With r2SCAN, we obtain for the (11-20) surface plane of Be<sub>2</sub>HgZnTe<sub>4</sub> [P3m1, #156] (film 10.4 angstroms in thickness) an electron affinity of 3.5 eV.

With r2SCAN+D3(BJ)-ATM, we obtain for a neutral bromine vacancy (V<sub>Br</sub>) in a sheet of H<sub>3</sub>OBr (calculated in a cell of 35 atoms) (remark: doubtful) an ionization energy of 4.7 eV.

With vdW-DF-cx, we obtain for a neutral hafnium vacancy (V<sub>Hf</sub>) in Hf<sub>2</sub>PtS<sub>6</sub> [P-3m1, #164] (calculated in a cell of 36 atoms) (remark: doubtful: the moment doesn't fit the electron count, so bands are partly filled on this k-mesh) a net spin moment of the cell of 1.623 μB and a largest spin moment on one atom of 0.194 μB.

Calculations on Cu2ZnIn2S5 [Cm] with r2SCAN yield a volume of 21 Å³/atom.

With LC-ωPBE, we obtain for Sr<sub>2</sub>Zr<sub>3</sub>O<sub>8</sub> [C2/m, #12] a volume of 15 Å³/atom.

With r2SCAN+rVV10, we obtain for an iron-on-vanadium substitution (Fe<sub>V</sub>) in MoVSe<sub>3</sub>Te [P3m1, #156] (sublattice concentration 1/4) a density of states within about 0.4 eV of the Fermi level of 0.394 states/eV per atom.

With r2SCAN+rVV10, we obtain for Mn substituting for Nb in NbW3 [P42/mmc] (1 in 8) a density of states within about 0.4 eV of the Fermi level of 0.577 states/eV per atom.

With r2SCAN+rVV10, we obtain for neutral interstitial iron (Fe<sub>i</sub>) in RbFeS<sub>2</sub>O<sub>8</sub> [P-3, #147] (calculated in a cell of 36 atoms) (remark: not the ground state) a net spin moment of the cell of 17 μB.

With r2SCAN, we obtain for a tungsten-on-molybdenum substitution (W<sub>Mo</sub>) in monoclinic ZrMo<sub>2</sub>O<sub>8</sub> [C2/c, #15] (sublattice concentration 1/8) a lattice constant a of 11.51 Å, a lattice constant b of 7.899 Å, a lattice constant c of 7.480 Å, a mean distance from the doped site to its 5 nearest neighbours of 1.876 Å and a change in volume per atom of -0.070 %.

Experimentally, undoped SnS (Pnma) has a band gap of 1.08 eV (300 K, optical absorption). Calculations on Co substituting for Sn in α-SnS [Pnma] (1 in 16) with AM05 (remark: doubtful) yield a computed widest gap near the Fermi level of 0.284 eV.

Calculations on an atomically thin sheet of SnPtS<sub>3</sub>Se [Cm, #8] (1 ML) with HISS+SOC yield a computed band gap of 2.6 eV.

Calculations on an atomically thin sheet of SnGeSb<sub>4</sub>Te<sub>8</sub> [Pm, #6] (number of layers: 2) with SevenNet-l3i5+D3(BJ) (machine-learned potential) yield a cleavage energy of 0.5 J/m2.

With HSE06, we obtain for the (010) surface of Ti2Te3 [C2/m] (5.6 Å film) (remark: doubtful: it includes the strain energy of another functional's geometry) a surface energy of 0.6 J/m2.

Calculations on Ga<sub>2</sub>AlB<sub>2</sub>As<sub>5</sub> [R3m, #160] with HSE06 yield a computed widest gap near the Fermi level of 0.952 eV and a computed gap between filled and empty levels of 0.952 eV.

Calculations on an atomically thin sheet of GeSSe with r2SCAN+D3(BJ) yield a computed widest gap near the Fermi level of 0.861 eV and a computed gap between filled and empty levels of 0.861 eV.

With r2SCAN, we obtain for In<sub>2</sub>Ga<sub>3</sub>P<sub>2</sub>Sb<sub>3</sub> [Cm, #8] (remark: doubtful: the gap is so narrow that the bands may be inverted) a hole mass (harmonic mean over directions) of 0.068 m_e.

Calculations on the (11-20) surface plane of ZnBi<sub>2</sub>O<sub>6</sub> [P-31m, #162] (film 8.2 angstroms in thickness) with MACE-MPA-0 (machine-learned potential) yield a surface energy of 0.6 J/m2.

With PBEsol+U, we obtain for the (100) surface plane of KLiCrO<sub>4</sub> [I-4, #82] (film 13.8 angstroms in thickness) an ionization energy of 6.5 eV.

With r2SCAN, we obtain for a silicon-on-arsenic substitution (Si<sub>As</sub>) in Zr<sub>4</sub>SnC<sub>2</sub>As [P-6m2, #187] (sublattice concentration 1/4) a lattice constant a of 3.415 Å, a lattice constant c of 13.69 Å, a mean distance from the doped site to its 6 nearest neighbours of 2.772 Å and a change in volume per atom of -0.216 %.

With HSE06, we obtain for the (100) surface of ZrMoN [P4/nmm] (4.8 Å film) a work function of 3.4 eV.

Calculations on the (11-20) surface plane of TiPdGe [P6<sub>3</sub>mc, #186] (film 6.3 angstroms in thickness) with r2SCAN yield a mean distance to the nearest neighbour of 2.536 Å, a distance between the film's outermost nuclei of 4.901 Å and a shortest distance between two atoms of 2.495 Å.

With mBEEF, we obtain for a magnesium-on-silicon substitution (Mg<sub>Si</sub>) in Hf<sub>2</sub>Si [I4/mcm, #140] (sublattice concentration 1/8) a density of states within about 0.4 eV of the Fermi level of 0.548 states/eV per atom.

Calculations on the (110) surface plane of Ag<sub>4</sub>SbSe<sub>4</sub> [C2/m, #12] (film 11.0 angstroms in thickness) with HSE06 (remark: doubtful: it includes the strain energy of another functional's geometry) yield a surface energy of 0.1 J/m2.

Calculations on a neutral boron vacancy (V<sub>B</sub>) in Ba<sub>3</sub>Rh<sub>7</sub>B<sub>2</sub> [C2/m, #12] (36-atom cell, μ<sub>i</sub> = μ<sub>i</sub>(pure element)) with HSE06 (remark: doubtful: it includes the strain energy of another functional's geometry) yield a defect formation energy of 2.9 eV.

Calculations on a palladium-on-rhodium substitution (Pd<sub>Rh</sub>) (next to 3 Ir and 9 Rh) in IrRh<sub>4</sub> [R-3m, #166] (sublattice concentration 1/28) with r2SCAN yield a substitution energy of 0.4 eV.

With LDA, we obtain for the (101) surface plane of La<sub>4</sub>Sc [I4/mmm, #139] (film 10.7 angstroms in thickness) a work function of 3.1 eV.

Calculations on the (110) surface plane of MgIr<sub>8</sub> [I4/mmm, #139] (film 11.5 angstroms in thickness) with MVS yield a work function of 5.2 eV.

With r2SCAN, we obtain for Ni<sub>6</sub>AlCu [C2/m, #12] a density of 8.452 g/cm³, a mean distance to the nearest neighbour of 2.470 Å and a mean distance from Al to its 12 nearest neighbours of 2.492 Å.

Calculations on a silver-on-nickel substitution (Ag<sub>Ni</sub>) in RhNi<sub>2</sub>Al<sub>3</sub> [P4/mmm, #123] (sublattice concentration 1/8) with HSE06 yield a density of states within about 0.4 eV of the Fermi level of 0.249 states/eV per atom.

Calculations on a titanium-on-zirconium substitution (Ti<sub>Zr</sub>) (site 1 of 2) in ordered Hf<sub>0.2</sub>Zr<sub>0.8</sub>C [C2/m, #12] (sublattice concentration 1/12) with HSE06 yield a substitution energy of 0.5 eV.

Calculations on the (100) surface plane of Ta<sub>4</sub>Co<sub>5</sub> [I4/mmm, #139] (film 16.0 angstroms in thickness) with WC (remark: doubtful: it includes the strain energy of another functional's geometry) yield a surface energy of 3.5 J/m2.

With r2SCAN+SOC, we obtain for a sheet of HfTa2TiSe8 [Cm] (1 layer) a density of states within about 0.2 eV of the Fermi level of 0.452 states/eV per atom.